Computed values

hexagonal manganese bismuth [P6<sub>3</sub>/mmc, hexagonal], (11-20)-oriented surface, 8.3-Å-thick slab by DFT (PBEsol) -> work function 4.0 eV
rock-salt scandium antimonide, (001)-oriented surface, 14.7-Å-thick slab by DFT (PBE) -> work function 4.3 eV
orthorhombic PtNiGeSi [Pmc2<sub>1</sub>, orthorhombic], (010)-oriented surface, 11.8-Å-thick slab by DFT (PBEsol) -> work function 4.8 eV
tetragonal AgAu [P4/mmm, tetragonal], (101)-oriented surface, 14.1-Å-thick slab by DFT (PBE) -> work function 4.9 eV
orthorhombic TaW [Cmmm, orthorhombic], (010)-oriented surface, 4.6-Å-thick slab by RPBE -> work function 4.6 eV
trigonal Ir<sub>2</sub>Ni [P-3m1, trigonal], (0001)-oriented surface, 19.2-Å-thick slab by DFT (PBE) -> work function 5.5 eV
AuSn, (10-10) surface slab, ~12 Å thick by DFT (PBE) -> work function 4.2 eV
tetragonal Ta<sub>4</sub>C<sub>5</sub> [I4/m, tetragonal], (001)-oriented surface, 4.4-Å-thick slab by DFT (PBE) -> work function 4.3 eV